Simulation summary

## the gas-phase reaction Zr(NMe2)(OMe)3 → Zr(OMe)3 + NMe2
a collision-limit estimate on PBE0-D3(BJ) results
remark: not checked against measurements
log₁₀ of the upper-bound high-pressure-limit rate coefficient in s⁻¹ at 200 °C: -17.7
log₁₀ of the upper-bound high-pressure-limit rate coefficient in s⁻¹ at 300 °C: -11.1
log₁₀ of the upper-bound high-pressure-limit rate coefficient in s⁻¹ at 400 °C: -6.5

## gas-phase reaction AlMe2(OEt) → AlMe(OEt) + Me
a collision-limit estimate on ωB97M(2)//PBE0-D3(BJ) results
remark: not checked against measurements
log₁₀ of the upper-bound high-pressure-limit rate coefficient in s⁻¹ at 200 °C: -20.7
log₁₀ of the upper-bound high-pressure-limit rate coefficient in s⁻¹ at 300 °C: -13.9
log₁₀ of the upper-bound high-pressure-limit rate coefficient in s⁻¹ at 400 °C: -9.2

## gas-phase reaction BF3(SMe2) → BF3 + Me2S
a collision-limit estimate on ωB97M-V//PBE0-D3(BJ) results
remark: not checked against measurements; at the collision or kT/h limit
log₁₀ of the upper-bound high-pressure-limit rate coefficient in s⁻¹ at 200 °C: 13.0

## gas-phase reaction SiF3(OEt) → SiF2(OEt) + F
a collision-limit estimate on PBE0-D3(BJ) results
remark: not checked against measurements
log₁₀ of the upper-bound high-pressure-limit rate coefficient in s⁻¹ at 200 °C: -54.4
log₁₀ of the upper-bound high-pressure-limit rate coefficient in s⁻¹ at 300 °C: -41.8
log₁₀ of the upper-bound high-pressure-limit rate coefficient in s⁻¹ at 400 °C: -32.9